First-principles data

LDA run on K2NaZnF6 (I4/m), Al substituting for Zn, 1 in 4 finished: density of states within about 0.4 eV of the Fermi level = 0.533 states/eV per atom
PBEsol run on Ba-Sr-Mg-In compound Ba4Sr8MgIn3 (#107) finished: density of states within about 0.4 eV of the Fermi level = 1.073 states/eV per atom, shear modulus (Hill average) = 9.76 GPa, Young's modulus (Hill average) = 24.33 GPa, highest zone-centre vibration of the computed cell = 158.9 cm⁻¹, energy of mixing from BaSr2Mg and BaSr2In in the P4mm structure = -3.935 meV/atom, Poisson's ratio (Hill average) = 0.246